rhombohedral lanthanum aluminum oxide (R-3c, no. 167), +2.4% biaxial strain in the (10-10) plane, other dimensions held by PET-MAD-S 1.6 (machine-learned potential) => E_strained − E_unstrained 15.92 meV per atom, avg. in-plane stress (+ = tension) 9.406 GPa
rock-salt MgSe (Fm-3m), -1.2% uniaxial strain along [001] by DFT-PBEsol => E_strained − E_unstrained 1.310 meV per atom, axial stress under uniaxial loading (tensile positive) -1.450 GPa
wurtzite BeO (P63mc), +1.8% shear strain between [11-20] and [0001] by PET-OMAD-S (machine-learned potential) => E_strained − E_unstrained 0.873 meV per atom, shear stress 2.251 GPa
LaYMo2N6 (Amm2, no. 38), -1.5% biaxial strain in the (010) plane by DFT-r2SCAN => E_strained − E_unstrained 4.477 meV per atom, avg. in-plane stress (+ = tension) -3.322 GPa
Li3Sc3Ag3Al2Ga (Imm2, no. 44), -1% biaxial strain in the (001) plane by r2SCAN+D3(BJ)-ATM => E_strained − E_unstrained 1.223 meV per atom, avg. in-plane stress (+ = tension) -1.196 GPa
ordered Mg0.4Cd0.2Zn0.4O (R-3m, no. 166), +1.5% uniaxial strain along [1-100] by PET-MAD-S 1.6 (machine-learned potential) => E_strained − E_unstrained 1.532 meV per atom, axial stress under uniaxial loading (tensile positive) 3.141 GPa
ordered Cd0.5Hg0.5S0.5Te0.5 (R3m, no. 160), -3.6% biaxial strain in the (10-10) plane by rev-vdW-DF2 => E_strained − E_unstrained 14.01 meV per atom, avg. in-plane stress (+ = tension) -2.051 GPa
HgCN2 (P21/c), +2.4% uniaxial strain along [001], other dimensions held by rVV10 => E_strained − E_unstrained 0.963 meV per atom, axial stress under uniaxial loading (tensile positive) 0.791 GPa
AlBN2 (R3m), +3% biaxial strain in the (0001) plane by DFT-PBEsol => E_strained − E_unstrained 24.42 meV per atom, avg. in-plane stress (+ = tension) 15.25 GPa
spinel cadmium indium oxide (Fd-3m, no. 227), +1.2% biaxial strain in the (111) plane by r2SCAN+rVV10 => E_strained − E_unstrained 2.974 meV per atom, avg. in-plane stress (+ = tension) 2.855 GPa
ordered Cd0.4Zn0.6S0.2Se0.8 (R3m, no. 160), -3% biaxial strain in the (11-20) plane by Stillinger-Weber (force field) => E_strained − E_unstrained 17.22 meV per atom, avg. in-plane stress (+ = tension) -3.960 GPa
ordered In0.6Ga0.2Al0.2N (R3m, no. 160), +1.5% biaxial strain in the (10-10) plane by DFT-PBEsol => E_strained − E_unstrained 5.271 meV per atom, avg. in-plane stress (+ = tension) 4.084 GPa
MnPd2PtO6 (Cmmm), +0.75% biaxial strain in the (001) plane by MACE-MPA-0 (machine-learned potential) => E_strained − E_unstrained 1.023 meV per atom, avg. in-plane stress (+ = tension) 1.870 GPa
CsZnTlF4 (I4mm, no. 107), +1% uniaxial strain along [001] by r2SCAN+SOC => E_strained − E_unstrained 0.198 meV per atom, axial stress under uniaxial loading (tensile positive) 0.342 GPa
zirconium(IV) sulfide (R-3m, no. 166), +3% biaxial strain in the (0001) plane by rev-vdW-DF2 => E_strained − E_unstrained 17.85 meV per atom, avg. in-plane stress (+ = tension) 4.053 GPa
TiSi2C3 (P3m1, no. 156), -1% uniaxial strain along [0001] by DFT-PBEsol => E_strained − E_unstrained 1.419 meV per atom, axial stress under uniaxial loading (tensile positive) -3.931 GPa
Si4GeC3 (P-43m, no. 215), +0.8% biaxial strain in the (001) plane by PET-MAD-S 1.6 (machine-learned potential) => E_strained − E_unstrained 1.488 meV per atom, avg. in-plane stress (+ = tension) 2.440 GPa
tetragonal SiS2 (I-42d), +1.12% shear strain between [110] and [001] by SCAN+rVV10 => E_strained − E_unstrained 0.402 meV per atom, shear stress 0.504 GPa
AuInTe4 (C2/m, no. 12), -3% biaxial strain in the (001) plane by PET-OMat-S (machine-learned potential) => E_strained − E_unstrained 8.943 meV per atom, avg. in-plane stress (+ = tension) -1.361 GPa
TiCoGe (P-62m, no. 189), -2.4% uniaxial strain along [11-20] by PET-OMat-S (machine-learned potential) => E_strained − E_unstrained 4.671 meV per atom, axial stress under uniaxial loading (tensile positive) -4.490 GPa
ordered BaSe0.25S0.5Te0.25 (Pmmm, no. 47), +1.5% uniaxial strain along [001], other dimensions held by N12 => E_strained − E_unstrained 1.385 meV per atom, axial stress under uniaxial loading (tensile positive) 0.948 GPa
InAl2BN4 (P-42m, no. 111), +3.6% uniaxial strain along [001] by DFT-PBEsol => E_strained − E_unstrained 8.797 meV per atom, axial stress under uniaxial loading (tensile positive) 8.081 GPa
Na3AuO (Pm-3m, no. 221), +3% biaxial strain in the (001) plane, other dimensions held by PBEsol+D3(BJ) => E_strained − E_unstrained 9.252 meV per atom, avg. in-plane stress (+ = tension) 2.608 GPa
Ti3Pd5 (P4/mmm), +1.6% biaxial strain in the (110) plane, other dimensions held by HSE12s => E_strained − E_unstrained 9.559 meV per atom, avg. in-plane stress (+ = tension) 5.982 GPa